We ran HSE06 on orthorhombic CdNa$_{2}$Se$_{2}$ (No. 60) and found that its calculated band gap is 2.35 eV.
When hexagonal PI$_{3}$ (No. 173) is calculated with optB86b-vdW, the magnetization M is 0.00 μ_B/atom.
When HfNi2Si4 (Cmcm) is calculated with r2SCAN, the ρ$_{calc}$ is 7.06 g/cm³, the ΔE vs. competing phases is 33 meV per atom, the crystal binding energy relative to isolated atoms is 5.43 eV atom⁻¹ and the Fermi-level density of states is 0.25 per eV per atom.
We ran r2SCAN+U on orthorhombic CrBaF$_{4}$ (No. 70) and found that its largest local moment is 3.08 μ_B, its J$_{s}$ is 0.46 T and its magnetic energy difference ΔE = E$_{other}$ − E$_{FM}$ (lowest-energy other order) is 1 meV per magnetic atom.
We ran DD-RSH-CAM on monoclinic Be$_{2}$KH$_{5}$ (No. 5) and found that its calculated difference between the lowest direct and fundamental band gaps (E$_{dir}$ − E$_{g}$) in DD-RSH-CAM is 0.85 eV.
When Th(TeO3)2 (P21/c) is calculated with PBE0, the calculated band gap is 5.86 eV.
We ran r2SCAN on trigonal Bi$_{2}$PdNi (No. 164) and found that its calculated band gap is 0.00 eV.
When cubic Tl$_{3}$SbS$_{4}$ (No. 217) is calculated with r2SCAN, the formation energy per atom is -0.37 eV atom⁻¹.
When cubic Ba$_{3}$PN (No. 221) is calculated with HSE06, the calculated band gap is 0.68 eV.
We ran r2SCAN+rVV10 on orthorhombic YNaCl$_{4}$ (No. 74) and found that its volume is 26.8 Å³ per atom.
When monoclinic MnFeO$_{4}$H (No. 6) is calculated with r2SCAN+rVV10, the shear modulus G is 118 GPa and the Young's modulus (Y) is 291 GPa.
When monoclinic GaCsCl$_{4}$ (No. 9) is calculated with optB86b-vdW, the formation energy per atom is -1.72 eV atom⁻¹.
We ran r2SCAN on hexagonal InAuLa (No. 189) and found that its ρ$_{calc}$ is 9.81 g/cm³, its ΔE vs. competing phases is -60 meV per atom, its crystal binding energy relative to isolated atoms is 4.12 eV atom⁻¹ and its Fermi-level density of states is 0.44 per eV per atom.
When rhombohedral ZnNi$_{2}$La (No. 166) is calculated with PBE, the shear modulus G is 34.6 GPa and the Young's modulus (Y) is 93 GPa.
We ran HSE06 on monoclinic LaSb$_{3}$F$_{12}$ (No. 8) and found that its calculated band gap is 6.41 eV.
We ran HSE06 on Bi2O2(SeO3) (Cc) and found that its calculated band gap is 4.11 eV.
When orthorhombic Bi$_{2}$YLiK$_{2}$ (No. 72) is calculated with r2SCAN+rVV10, the volume is 36.1 Å³ per atom.
When tetragonal Al$_{2}$Ca$_{3}$Si$_{2}$B$_{12}$ (No. 139) is calculated with r2SCAN, the ρ$_{calc}$ is 2.57 g/cm³, the ΔE vs. competing phases is 36 meV per atom, the crystal binding energy relative to isolated atoms is 5.52 eV atom⁻¹ and the Fermi-level density of states is 0.18 per eV per atom.
We ran RPBE on orthorhombic UBC (No. 62) (compare: structure) and found that its RPBE equilibrium volume is 12.02 Å³ per atom, its formation energy computed using the RPBE functional is -0.433 eV atom⁻¹ and its largest atomic magnetic moment calculated with the RPBE functional is 0.36 μ_B.
When monoclinic K$_{2}$Si$_{2}$O$_{5}$ (No. 8) is calculated with r2SCAN, the magnetization M is 0.00 μ_B/atom.
We ran r2SCAN+U on tetragonal Fe$_{2}$HF$_{7}$ (No. 109) and found that its maximal altermagnetic spin-splitting energy is 0.26 eV, its mean altermagnetic band splitting is 0.036 eV and its stabilization energy of the best altermagnetic state over the best non-altermagnetic state is 3.3 meV per magnetic atom.
We ran HSE06 on hexagonal AlGeSe (No. 186) and found that its calculated band gap is 1.35 eV.
When tetragonal InCu$_{2}$Lu$_{2}$ (No. 127) is calculated with r2SCAN, the formation energy per atom is -0.43 eV atom⁻¹.
When orthorhombic VO$_{2}$H (No. 19) is calculated with r2SCAN+rVV10, the incompressibility is 168 GPa.